Simulation summary

DD-PBE0 on HSE06 geometries gives the Mg_In–V_In complex in cubic diindium trioxide (charge -1, spin 1/2, on the In site with 6 O at a mean 2.18 Å and the In site with 6 O at a mean 2.19 Å, about C1 symmetry, nucleus: In with 6 O at 2.14 to 2.42 Å, 3.28 Å from the atom with the most spin) (remark: the isotropic part lacks core polarization) a Fermi contact hyperfine parameter a of ¹¹⁵In of -30.0 MHz and an axial hyperfine parameter b for indium-115 (with A∥ = a + 2b) of 0.66 MHz. DD-PBE0 on HSE06 geometries predicts that the F_O–Li_Zn complex in indium gallium zinc oxide (InGaZnO4) (P2/m) (Ga and Zn ordered in rows, charge +1, spin 1/2, on the O site with 3 In and 1 Zn at a mean 2.12 Å, about Cs symmetry, nucleus: In with 6 O at 2.14 to 2.24 Å, 4.58 Å from the atom with the most spin, mean of 2 alike) (remark: the isotropic part lacks core polarization) has a Fermi contact hyperfine parameter a of ¹¹⁵In of -15.7 MHz and an axial hyperfine parameter b for indium-115 (with A∥ = a + 2b) of 0.42 MHz. HSE gives In_Hf in baddeleyite-type hafnium(IV) oxide (charge 0, spin 1/2, about C1 symmetry, nucleus: In with 7 O at 2.09 to 2.49 Å, part of the defect, 2.49 Å from the atom with the most spin) (remark: a lower, rearranged state exists; the isotropic part lacks core polarization) a Fermi contact hyperfine parameter a of ¹¹⁵In of -130 MHz and an axial hyperfine parameter b for indium-115 (with A∥ = a + 2b) of 2.83 MHz. PBEsol on HSE06 geometries gives P_i in zincblende indium monophosphide (charge +2, spin 1/2, about C3v symmetry, nucleus: In with 4 P at 2.54 to 2.63 Å, 3.42 Å from the atom with the most spin, mean of 3 alike) (remark: this charge is never the stable one; the isotropic part lacks core polarization) a Fermi contact hyperfine parameter a of ¹¹⁵In of 117 MHz and an axial hyperfine parameter b for indium-115 (with A∥ = a + 2b) of 7.35 MHz.